r2SCAN+rVV10//rev-vdW-DF2 run on sublimation Ni3(hfac)6(s) → Ni3(hfac)6(g), crystalline molecular solid, P21/c, 4 formula units per primitive unit cell, crystallographic disorder removed in the model (remark: the same calculation in rev-vdW-DF2 missed its lab check on differences between like compounds) finished: E_sub (no ZPE or thermal corrections) = 226.9 kJ mol⁻¹, latent heat of sublimation at 298 K, estimated by subtracting 2RT from the static energy = 221.9 kJ mol⁻¹
rev-vdW-DF2 run on solid Mg(C5Me5)(C2H12B2N)(thf) (C2H12B2N has SMILES [BH3-][N+]([BH3-])(C)C), crystalline molecular solid, P21/c symmetry, primitive-cell Z = 4 (remark: this method missed its lab check on differences between like compounds; this functional's sublimation energies depend on the pseudopotentials) finished: E_sub (no ZPE or thermal corrections) = 136.7 kJ mol⁻¹, molar sublimation enthalpy Δ_subH_m(298 K) = 132.0 kJ mol⁻¹, energy required to separate the crystal into isolated molecules frozen at their crystal geometry = 145.9 kJ mol⁻¹, conformational energy change from the in-crystal to the relaxed gas-phase geometry = -9.3 kJ mol⁻¹
r2SCAN+rVV10//rev-vdW-DF2 run on solid Fe(C17H23)2 (C17H23 has SMILES Cc1ccc(C)[c-]2c(C(C)C)cc(C(C)C)c12), crystalline molecular solid, P1̄ symmetry, primitive-cell Z = 4 (remark: the same calculation in rev-vdW-DF2 missed its lab check on differences between like compounds) finished: E_sub (no ZPE or thermal corrections) = 158.2 kJ mol⁻¹, latent heat of sublimation at 298 K, estimated by subtracting 2RT from the static energy = 153.2 kJ mol⁻¹
PBE0-D4//rev-vdW-DF2 run on solid Mg(C11H25N2Si)2 (C11H25N2Si has SMILES CC(C)[N-][Si](C)(C)CN1CCCCC1), crystalline molecular solid, P21/c symmetry, primitive-cell Z = 4 (remark: the same calculation in rev-vdW-DF2 missed its lab check on differences between like compounds) finished: E_sub (no ZPE or thermal corrections) = 120.2 kJ mol⁻¹, latent heat of sublimation at 298 K, estimated by subtracting 2RT from the static energy = 115.2 kJ mol⁻¹, D4 dispersion correction to the static sublimation energy = 138.7 kJ mol⁻¹
PBE0-D4//rev-vdW-DF2 run on the sublimation K4(OSiMe3)4(s) → K4(OSiMe3)4(g), molecular crystal, space group F-43c, 2 formula units per primitive cell (remark: the same calculation in rev-vdW-DF2 missed its lab check on differences between like compounds) finished: E_sub (no ZPE or thermal corrections) = 184.6 kJ mol⁻¹, molar sublimation enthalpy Δ_subH_m(298 K) = 177.5 kJ mol⁻¹, D4 dispersion correction to the static sublimation energy = 159.4 kJ mol⁻¹
PBE0-D4//rev-vdW-DF2 run on solid Re(C9H18N)O3 (C9H18N has SMILES CC1(C)CCCC(C)(C)[N-]1), molecular solid, space group: Pnma, formula units per primitive cell: 4 (remark: the same calculation in rev-vdW-DF2 missed its lab check on differences between like compounds) finished: E_sub (no ZPE or thermal corrections) = 101.4 kJ mol⁻¹, molar sublimation enthalpy Δ_subH_m(298 K) = 97.0 kJ mol⁻¹, D4 dispersion correction to the static sublimation energy = 100.0 kJ mol⁻¹
r2SCAN-D4//rev-vdW-DF2 run on sublimation In2(C4H7O3)2(Me)4(s) → In2(C4H7O3)2(Me)4(g) (C4H7O3 has SMILES COC(=O)C(C)[O-]), molecular crystal, space group P1, 1 formula unit per primitive cell (remark: the same calculation in rev-vdW-DF2 missed its lab check on differences between like compounds) finished: E_sub (no ZPE or thermal corrections) = 115.0 kJ mol⁻¹, molar sublimation enthalpy Δ_subH_m(298 K) = 110.4 kJ mol⁻¹, D4 dispersion correction to the static sublimation energy = 70.6 kJ mol⁻¹
rev-vdW-DF2 run on solid Y(C12H19N2)3 (C12H19N2 has SMILES CC(C)N=C(C#CC1CC1)[N-]C(C)C), molecular crystal, P1̄, Z = 2 per primitive cell, hypothetical packing taken from the Ho analogue, ordered model of a disordered structure (remark: this method missed its lab check on differences between like compounds; this functional's sublimation energies depend on the pseudopotentials) finished: E_sub (no ZPE or thermal corrections) = 204.2 kJ mol⁻¹, latent heat of sublimation at 298 K, estimated by subtracting 2RT from the static energy = 199.2 kJ mol⁻¹, energy required to separate the crystal into isolated molecules frozen at their crystal geometry = 223.0 kJ mol⁻¹, conformational energy change from the in-crystal to the relaxed gas-phase geometry = -18.8 kJ mol⁻¹
r2SCAN+rVV10//rev-vdW-DF2 run on solid Co(C12H28NP2Se2)2 (C12H28NP2Se2 has SMILES CC(C)P(=[Se])(N=P([Se-])(C(C)C)C(C)C)C(C)C), crystalline molecular solid, P1̄ symmetry, primitive-cell Z = 2 (remark: the same calculation in rev-vdW-DF2 missed its lab check on differences between like compounds) finished: E_sub (no ZPE or thermal corrections) = 213.5 kJ mol⁻¹, latent heat of sublimation at 298 K, estimated by subtracting 2RT from the static energy = 208.5 kJ mol⁻¹
rev-vdW-DF2 run on solid Cr(C10H9)2 (C10H9 has SMILES Cc1ccc2cccc[c-]12), molecular crystal, space group P21/c, 4 formula units per primitive cell (remark: this method missed its lab check on differences between like compounds; this functional's sublimation energies depend on the pseudopotentials) finished: E_sub (no ZPE or thermal corrections) = 124.3 kJ mol⁻¹, latent heat of sublimation at 298 K, estimated by subtracting 2RT from the static energy = 119.4 kJ mol⁻¹, energy required to separate the crystal into isolated molecules frozen at their crystal geometry = 125.8 kJ mol⁻¹, conformational energy change from the in-crystal to the relaxed gas-phase geometry = -1.5 kJ mol⁻¹
rev-vdW-DF2 run on sublimation Mg2(NiPr2)2(tBu)2(s) → Mg2(NiPr2)2(tBu)2(g), crystalline molecular solid, P21/c symmetry, primitive-cell Z = 4 (remark: this method missed its lab check on differences between like compounds; this functional's sublimation energies depend on the pseudopotentials) finished: E_sub (no ZPE or thermal corrections) = 136.5 kJ mol⁻¹, latent heat of sublimation at 298 K, estimated by subtracting 2RT from the static energy = 131.5 kJ mol⁻¹, energy required to separate the crystal into isolated molecules frozen at their crystal geometry = 143.2 kJ mol⁻¹, conformational energy change from the in-crystal to the relaxed gas-phase geometry = -6.8 kJ mol⁻¹
r2SCAN-D4//rev-vdW-DF2 run on solid Pb(C12H28NP2Se2)2 (C12H28NP2Se2 has SMILES CC(C)P(=[Se])(N=P([Se-])(C(C)C)C(C)C)C(C)C), molecular crystal, space group C2/c, 4 formula units per primitive cell (remark: the same calculation in rev-vdW-DF2 missed its lab check on differences between like compounds) finished: E_sub (no ZPE or thermal corrections) = 202.6 kJ mol⁻¹, latent heat of sublimation at 298 K, estimated by subtracting 2RT from the static energy = 197.6 kJ mol⁻¹, D4 dispersion correction to the static sublimation energy = 134.8 kJ mol⁻¹
r2SCAN+rVV10//rev-vdW-DF2 run on solid Mn(C5H5)(C3F4)(CO)2 (C3F4 has SMILES FC(F)=C=C(F)F), molecular crystal, space group P-1, 2 formula units per primitive cell (remark: the same calculation in rev-vdW-DF2 missed its lab check on differences between like compounds) finished: E_sub (no ZPE or thermal corrections) = 107.3 kJ mol⁻¹, molar sublimation enthalpy Δ_subH_m(298 K) = 101.9 kJ mol⁻¹
rev-vdW-DF2 run on Lu(iPr-guan)3 in the solid state, molecular crystal, SG P1̄, 2 f.u./primitive cell, hypothetical packing modeled on the Er analog (remark: this method missed its lab check on differences between like compounds; this functional's sublimation energies depend on the pseudopotentials) finished: E_sub (no ZPE or thermal corrections) = 150.6 kJ mol⁻¹, molar sublimation enthalpy Δ_subH_m(298 K) = 147.1 kJ mol⁻¹, energy required to separate the crystal into isolated molecules frozen at their crystal geometry = 160.1 kJ mol⁻¹, conformational energy change from the in-crystal to the relaxed gas-phase geometry = -9.5 kJ mol⁻¹
r2SCAN-D4//rev-vdW-DF2 run on the sublimation Hf2(C8H14NO2)2(OiPr)6(s) → Hf2(C8H14NO2)2(OiPr)6(g) (C8H14NO2 has SMILES COCCN=C(C)C=C(C)[O-]), molecular crystal, space group P-1, 1 formula unit per primitive cell, hypothetical packing copied from the Zr analogue (remark: the same calculation in rev-vdW-DF2 missed its lab check on differences between like compounds) finished: E_sub (no ZPE or thermal corrections) = 167.0 kJ mol⁻¹, molar sublimation enthalpy Δ_subH_m(298 K) = 164.3 kJ mol⁻¹, D4 dispersion correction to the static sublimation energy = 126.2 kJ mol⁻¹
r2SCAN+rVV10//rev-vdW-DF2 run on sublimation 1/2 Zr2(C12H22N2Si2)2(NMe2)4(s) → ZrC16H34N4Si2(g), crystalline molecular solid, C2/c symmetry, primitive-cell Z = 2 (remark: the same calculation in rev-vdW-DF2 missed its lab check on differences between like compounds) finished: E_sub (no ZPE or thermal corrections) = 182.0 kJ mol⁻¹, latent heat of sublimation at 298 K, estimated by subtracting 2RT from the static energy = 177.0 kJ mol⁻¹
rev-vdW-DF2 run on solid Fe(C5Me5)(C4H4N) (C4H4N has SMILES c1cc[n-]c1), crystalline molecular solid, P21/c, 4 formula units per primitive unit cell, crystallographic disorder removed in the model (remark: this method missed its lab check on differences between like compounds; this functional's sublimation energies depend on the pseudopotentials) finished: E_sub (no ZPE or thermal corrections) = 101.6 kJ mol⁻¹, molar sublimation enthalpy Δ_subH_m(298 K) = 95.9 kJ mol⁻¹, energy required to separate the crystal into isolated molecules frozen at their crystal geometry = 105.8 kJ mol⁻¹, conformational energy change from the in-crystal to the relaxed gas-phase geometry = -4.3 kJ mol⁻¹
PBE0-D4//rev-vdW-DF2 run on solid Re(C8H7)(CO)3 (C8H7 has SMILES C1=Cc2ccc[c-]2C1), crystalline molecular solid, P1̄ symmetry, primitive-cell Z = 2 (remark: the same calculation in rev-vdW-DF2 missed its lab check on differences between like compounds) finished: E_sub (no ZPE or thermal corrections) = 99.8 kJ mol⁻¹, molar sublimation enthalpy Δ_subH_m(298 K) = 94.1 kJ mol⁻¹, D4 dispersion correction to the static sublimation energy = 97.1 kJ mol⁻¹
r2SCAN-D4//rev-vdW-DF2 run on sublimation 1/3 Cu3(C4H2F3N2)3(s) → CuC4F3H2N2(g) (C4H2F3N2 has SMILES FC(F)(F)c1cc[n-]n1), crystalline molecular solid, P21/c symmetry, primitive-cell Z = 8 (remark: the same calculation in rev-vdW-DF2 missed its lab check on differences between like compounds) finished: E_sub (no ZPE or thermal corrections) = 342.4 kJ mol⁻¹, latent heat of sublimation at 298 K, estimated by subtracting 2RT from the static energy = 337.4 kJ mol⁻¹
PBE0-D4//rev-vdW-DF2 run on solid Mn(hfac)2(C3H6O)2 (C3H6O has SMILES CC(C)=O), molecular crystal, space group Cc, an ordered model of a disordered crystal (remark: the same calculation in rev-vdW-DF2 missed its lab check on differences between like compounds) finished: E_sub (no ZPE or thermal corrections) = 136.1 kJ mol⁻¹, molar sublimation enthalpy Δ_subH_m(298 K) = 130.2 kJ mol⁻¹, D4 dispersion correction to the static sublimation energy = 128.2 kJ mol⁻¹
rev-vdW-DF2 run on solid Fe(C11H16O2)(CO)3 (C11H16O2 has SMILES CC(C)(C)C(=O)OC1=CC=CCC1), molecular crystal, space group P21/c, 4 formula units per primitive cell (remark: this method missed its lab check on differences between like compounds; this functional's sublimation energies depend on the pseudopotentials) finished: E_sub (no ZPE or thermal corrections) = 112.3 kJ mol⁻¹, latent heat of sublimation at 298 K, estimated by subtracting 2RT from the static energy = 107.3 kJ mol⁻¹, energy required to separate the crystal into isolated molecules frozen at their crystal geometry = 117.4 kJ mol⁻¹, conformational energy change from the in-crystal to the relaxed gas-phase geometry = -5.1 kJ mol⁻¹
r2SCAN+rVV10//rev-vdW-DF2 run on solid C12H28GeN2S2Se (SMILES CN(C)CC(C)(C)[S][Ge]1([Se-])[S]C(C)(C)C[N+]1(C)C), crystalline molecular solid, P21/c symmetry, primitive-cell Z = 4 (remark: the same calculation in rev-vdW-DF2 missed its lab check on differences between like compounds) finished: E_sub (no ZPE or thermal corrections) = 145.5 kJ mol⁻¹, latent heat of sublimation at 298 K, estimated by subtracting 2RT from the static energy = 140.6 kJ mol⁻¹
rev-vdW-DF2 run on sublimation 1/2 Ti2(dmae)4(C2H4O2)2(s) → TiC10H24N2O4(g) (C2H4O2 has SMILES [O-]CC[O-]), molecular solid, P1̄, 1 f.u. per primitive cell (remark: this method missed its lab check on differences between like compounds; this functional's sublimation energies depend on the pseudopotentials) finished: E_sub (no ZPE or thermal corrections) = 136.2 kJ mol⁻¹, molar sublimation enthalpy Δ_subH_m(298 K) = 132.3 kJ mol⁻¹
rev-vdW-DF2 run on solid W(C11H19N2)2(NtBu)Cl2 (C11H19N2 has SMILES CC(C)(C)c1cc(C(C)(C)C)[n-]n1), molecular crystal, P21/c, Z = 4 per primitive cell, hypothetical packing taken from the Mo analogue, ordered model of a disordered structure (remark: this method missed its lab check on differences between like compounds; this functional's sublimation energies depend on the pseudopotentials) finished: E_sub (no ZPE or thermal corrections) = 166.6 kJ mol⁻¹, latent heat of sublimation at 298 K, estimated by subtracting 2RT from the static energy = 161.7 kJ mol⁻¹, energy required to separate the crystal into isolated molecules frozen at their crystal geometry = 176.4 kJ mol⁻¹, conformational energy change from the in-crystal to the relaxed gas-phase geometry = -9.8 kJ mol⁻¹